Calculated properties

TiSi2/SiGe (110) stack / DFT-r2SCAN / interface energy: 1.49 J/m²
TiSi/AlGaSb2 (001) stack / DFT-r2SCAN / interface energy: 1.36 J/m²
TiAl/AlAs (110) stack / DFT-r2SCAN / interface energy: 0.257 J/m²
Ru/SiGe (100) stack / DFT-r2SCAN / interface energy: -0.163 J/m²
IrSi on GaAs(001) / DFT-r2SCAN / interface energy: 1.51 J/m²
Pb/BP (001) stack / DFT-r2SCAN / interface energy: 1.09 J/m²
Cu/AlGaSb2 (110) stack / DFT-r2SCAN / interface energy: 0.836 J/m²
Ag on Ge(001) / DFT-r2SCAN / interface energy: 0.859 J/m²